DFT results

r²SCAN ΔSCF on r²SCAN+rVV10 geometries run on Ru(0001), with a quarter layer of O in hcp hollows (2×2), Si atom (bonded to N and 3 C) of intact adsorbed SiMe3(NMe2), coverage 0.99 per nm² (remark: not checked against measurements) finished: initial-state part of the Si 2p3/2 shift (relative to Si bonded to N and 3 C in gaseous SiMe3(NMe2), after adding the adsorbate-free surface's work function) = 1.71 eV
r²SCAN ΔSCF on r²SCAN+rVV10 geometries run on amorphous HfO2 surface with OH at an areal density of 6.7 nm⁻², C atom (bonded to 3 H and C; one of 2 alike) of intact adsorbed acetone, coverage 0.84 per nm² (remark: not checked against measurements; one small patch, and a learned potential made the glass; a bond of the surface opens) finished: core-level C 1s binding-energy shift (relative to C bonded to 3 H and C in gaseous acetone) = -1.90 eV, initial-state part of the C 1s shift (relative to C bonded to 3 H and C in gaseous acetone) = -0.56 eV, final-state (screening) part of the C 1s shift (relative to C bonded to 3 H and C in gaseous acetone) = -1.34 eV
DD-RSH-CAM run on body-centered tetragonal NbO2 (I41/a, #88), Ar interstitial defect (Ar_{i}) (remark: this charge state isn't settled) finished: distance between Ar and its nearest neighbor O in the +2 charge state = 2.34 Å, distance between Ar and its nearest neighbor O in the -2 charge state = 2.36 Å
PBEsol ΔSCF on r²SCAN+rVV10 geometries run on clean C54-TiSi2(001), C atom (bonded to 3 H and Si, and to Ti of the surface; one of 2 alike) of intact adsorbed SiMe3(NHSiMe3), coverage 0.64 per nm² (remark: its lab check passed, but had no case like this; the thin slab distorts; the surface is metastable, as it has a lower form; a bond of the surface opens) finished: C 1s XPS peak position on a Fermi-referenced binding-energy scale calibrated with one measured line = 284.63 eV
r²SCAN+rVV10 with HSE06 band edges run on gamma-InSe (R3m), interstitial P (remark: a lower state may be missing) finished: highest thermodynamically stable charge state = 1 e, minimum stable charge state = -1 e
PBEsol run on polar orthorhombic (Pca21) ZrO2 with N on 1.56% of the anion sites and F on 1.56% of the anion sites, stress-free, Zr32O62NF cell, single domain, axis 1 the long one and 3 along the polarization as counted from fluorite (remark: not checked against measurements) finished: piezoelectric stress coefficient e33 = -1.40 C/m2, piezoelectric stress coefficient e31 = -1.50 C/m2, piezoelectric stress coefficient e32 = -1.72 C/m2, piezoelectric stress coefficient e15 = -0.26 C/m2, piezoelectric stress coefficient e24 = 0.74 C/m2
r²SCAN+rVV10 run on O-deficient orthorhombic Pca2_1 HfO2 with uncompensated vacancies on 1.56% of the O sites, stress-free, Hf32O63 cell, lowest unconstrained path found for polarization reversal in 32 formula units (remark: not checked against measurements; a path that begins at a vacancy wasn't tried) finished: activation barrier for ferroelectric switching = 61.2 meV per formula unit
HSE06 on r²SCAN geometries run on SiC (P63mc, #186), substitutional S on the C site at the C-core 90° Shockley partial in the basal plane, 4H polytype, Burgers vector 1/3⟨1-100⟩, line along ⟨11-20⟩, glide plane (0001), core structure: glide set, with the double-period reconstruction, one defect per 12.3 Å of line (remark: the same calculation in r2SCAN missed its lab check in Si; the clean core has a lower form, which was corrected for) finished: defect–dislocation interaction energy, attraction counted as positive, Fermi energy 0.49 eV above the valence band edge = 0.97 eV, defect–dislocation interaction energy, attraction counted as positive, Fermi energy 2.91 eV above the valence band edge = 3.23 eV
PBE0-D3(BJ)//ωB97X-D3(BJ) run on gas-phase dissociative ionization e⁻ + MgCp(SH) → Mg(SH) + Cp⁺ + 2 e⁻ (remark: not checked against measurements) finished: Eth (thermochemical, 0 K) = 11.69 eV
harmonic transition-state theory on optB88-vdW//rev-vdW-DF2 run on reaction Ti(N(CH3)2)(Cp)* → Ti(N(CH3)2)* + (Cp)* on Al-terminated γ-TiAl(110) (remark: the same calculation in rev-vdW-DF2 missed its lab check on barriers) finished: log10 of the forward rate coefficient in s⁻¹ at 200 °C = -7.1, log10 of the forward rate coefficient in s⁻¹ at 300 °C = -3.5, log10 of the forward rate coefficient in s⁻¹ at 400 °C = -0.9, common logarithm of the rate constant of the back reaction in s⁻¹ per site, at 300 °C and unit coverages = 9.2
r²SCAN-D4//ωB97X-D3(BJ) run on gas-phase dissociative electron attachment e⁻ + acac → CH3CCHC(O)CH3⁻ + O, parent molecule: the neutral radical of the acetylacetonato ligand (remark: not checked against measurements) finished: Eth (thermochemical, 0 K) = 4.21 eV
transition-state theory on r²SCAN+rVV10 run on a-Si3N4 with 4.3 NH2/nm² and 4.3 NH/nm², bis(ethylcyclopentadienyl)ruthenium adsorbed on a full inhibitor layer of hexafluoroacetylacetone (enol) (bound by Hhfac + NH2* → C5HO2F6* + NH3; 1.7 per nm²), 1.16 nm² cell (remark: not checked against measurements; one patch of a glass that a learned potential made; the slab has a lower form; with estimated vibrations) finished: Arrhenius activation energy for molecular desorption (250 °C) = 0.60 eV, log10 of the pre-exponential factor for molecular desorption in s⁻¹ at 250 °C = 18.2, log10 of the rate coefficient for molecular desorption in s⁻¹ at 150 °C = 11.1, log10 of the rate coefficient for molecular desorption in s⁻¹ at 250 °C = 12.5
PBEsol run on rutile-phase TiO2 containing 2 Al in place of Ti and 1 vacant O site per 16 formula units, lowest arrangement found, (101) film clamped to the lattice of MoO2, space group P1, the ideal rutile cell's axes (remark: not checked against measurements; the rutile cell can't hold a distortion that may lower it; for one orientation of the dopants) finished: length of lattice vector a = 4.631 Å, lattice parameter b = 4.846 Å, lattice constant c = 2.903 Å, volume per f.u. = 32.52 Å³, largest departure of a unit-cell angle from 90° = 2.8 deg
rev-vdW-DF2 on r²SCAN+rVV10 geometries run on Ti single atom on pristine GaS monolayer, free-standing (remark: the same calculation in r2SCAN+rVV10 missed its lab check; a lower state that displaces an atom of the sheet isn't counted) finished: E_sheet + E_free atom − E_sheet+atom at the most stable site = 2.54 eV
r²SCAN on r²SCAN+rVV10 geometries run on a free-standing (11-20) film of 10 cation layers cut from wurtzite (P63mc) ZnO, with 2 H2O taken up on each face per 29 Å² cell (remark: the same calculation in r2SCAN+rVV10 missed its lab check) finished: surface energy γ (mean of both faces, relative to the crystal and free H2O at 0 K) = -0.23 J m-2, adsorption energy per H2O relative to the bare film (negative if favorable) = -1.266 eV
B3LYP-D4/C-PCM with no outer waters run on aqueous [PdCl2(H2O)2], square planar, singlet finished: d(Pd–Cl) = 2.290 Å, d(Pd–OH2) = 2.114 Å
r²SCAN+rVV10 run on Gd substituting for Al at the 180° domain wall on (21-30) in wurtzite AlN, an IDB* with a kink every 2½ cells, whose step moves those kinks, charge 0, one defect per 82 Å² of wall (remark: not checked against measurements) finished: magnitude of ΔE between the domains on either side of the wall = 0.000 eV
r2SCAN run on bcc Mo(110) with 8.0 F atoms per nm², deposited at random and annealed, mean of 2 samples, 112 Å² surface cell finished: average interfacial Mo-F bond length (added atoms to substrate) = 2.23 Å
DD-RSH-CAM run on alpha-AlF3, Cl interstitial defect (Cl_{i}) (remark: a lower state may be missing; a further charge may be stable; the guest may have taken a host atom's site; this method missed its lab check) finished: minimum stable charge state = -1 e
PBEsol run on AlN(10-10), with one NH2 on each top Al and one H on each top N, band of the antisymmetric N-H stretch of weakly hydrogen-bonded NH2 bonded to Al (6 modes per cell) at the reacting site before the step N-H* + HfCl4 → N-HfCl3* + HCl, 0.9 nm² cell (remark: not checked against measurements) finished: infrared intensity per cell for polarization perpendicular to the surface = 4.5 km/mol
B2GP-PLYP-D3(BJ)//ωB97X-D3(BJ) run on gas-phase dissociation AlMe(OMe) → Al(OMe) + CH3 (remark: not checked against measurements) finished: bond dissociation energy at 0 K = 1.35 eV
harmonic transition-state theory on optB88-vdW//rev-vdW-DF2 run on CH3CHCH2N(CH3)CH3(a) → CH3CHCH2(a) + N(CH3)2(a), θ-CuAl2(001), Al termination (remark: the same calculation in rev-vdW-DF2 missed its lab check on barriers) finished: log10 of the forward rate coefficient in s⁻¹ at 200 °C = 4.4, log10 of the forward rate coefficient in s⁻¹ at 300 °C = 6.2, log10 of the forward rate coefficient in s⁻¹ at 400 °C = 7.5, common logarithm of the rate constant of the back reaction in s⁻¹ per site, at 300 °C and unit coverages = 0.8
r²SCAN+rVV10 run on gaseous bis(cyclopentadienyl)ruthenium (RuCp2), C atom (bonded to H, 2 C and Ru; one of 10 alike), isolated molecule finished: C–H bond length = 1.08 Å, interatomic distance between bonded C atoms = 1.43 Å, C–Ru bond length = 2.18 Å
r²SCAN on r²SCAN+rVV10 geometries run on organosilicate glass (SiCOH) with CH3/Si = 1/3 (Si30C10O55H30 model), reaction Si-O + H2 → Si-H + H-O of one molecule with one Si-O bond, at one 1.63 Å bond picked for a low transition state, with the attacked Si bonded to 4 O, and the leaving O to 2 Si at an angle of 126° to the bond (remark: not checked against measurements; the glass is a bond-switching model) finished: energy of the molecular precursor state relative to the gas-phase molecule plus the empty glass = -0.04 eV
r²SCAN+rVV10 run on In3AlAs4 (P-43m), Ge on Al's site, an ordered alloy finished: QTAIM charge of the Ge atom with the defect in the +1 charge state = 0.57 e
one-shot HSE06 on r²SCAN+rVV10 orbitals and geometries run on isolated Al2O3(001) slab of 6 cation layers built from the θ phase (C2/m), indexed on a 11.8 × 2.9 × 5.6 Å cell, 2×1 cell, with 2 NH3 taken up on each face per 34 Å² cell (remark: not checked against measurements; sensitive to the arrangement of H; the k-mesh can miss a band edge) finished: ionisation potential averaged over the two faces = 6.00 eV, E_vac − E_CBM averaged over both faces = 0.72 eV, calculated bandgap (counting any surface states) = 5.28 eV
optB88-vdW on rev-vdW-DF2 geometries run on Au(111) (clean surface), ordered monolayer of the thiol C7H8S (R-SH → RS* + ½ H2, R = benzyl), 3.43 molecules per nm², 1 per cell (remark: this kind of calculation missed its lab check; without the metal adatoms that real thiolates bind; such changes were mostly too negative; noisy by about 0.05 eV; without the herringbone reconstruction) finished: coating-induced work function change = -1.25 eV
LAK on r²SCAN geometries run on amorphous In-Ga-Zn oxide (In:Ga:Zn = 2:1:3), O atom (neighbours Zn at 1.89 Å (which has 5 O), Ga at 1.92 Å (4 O), Zn at 1.97 Å (4 O), In at 2.45 Å (6 O); 3.93 Å from the defect) at an O vacancy (charge +2; the missing O was bonded to 2 In, 1 Ga and 1 Zn; nearest metals In at 2.2 Å, Ga at 2.3 Å, In at 2.3 Å, Zn at 2.9 Å and Zn at 3.4 Å) (remark: such values missed their lab check; a learned potential made the glass; includes a lasting rearrangement of the glass) finished: C_Q (e²qQ/h) of ¹⁷O = -1.73 MHz, electric field gradient asymmetry parameter = 0.56
optB88-vdW//rev-vdW-DF2 run on dissociation of adsorbed SiH2SiH2 into 2 adsorbed SiH2 on the Si-terminated tetragonal MoSi2(112) surface (remark: not checked against measurements) finished: reaction energy for separately adsorbed reactants and products = -0.04 eV
RPBE//r²SCAN+rVV10 run on gaseous AlFI2 (remark: only r2SCAN+rVV10 has a lab check's verdict) finished: energy change on forming the dimer from two monomers, per dimer = -1.23 eV
scalar-relativistic PBE0 run on an isolated pair of neutral Ca and Ti atoms, lowest electronic state found, relative to the separate atoms (remark: not checked against measurements) finished: potential energy of interaction with the atoms 1.8 Å apart = 3.017 eV, potential energy of interaction with the atoms 2 Å apart = 1.363 eV, potential energy of interaction with the atoms 2.2 Å apart = 0.554 eV, potential energy of interaction with the atoms 2.4 Å apart = 0.147 eV
r²SCAN+rVV10 run on atomic N adsorbed on fluorinated rutile SnO2(110), with 4.7 terminal F and 4.7 bridging F per nm², coverage 0.78 per nm² (remark: at best metastable, as a reacted form is lower in r2SCAN+rVV10) finished: shortest nonbonded N···Sn distance between adsorbate N and surface Sn = 3.73 Å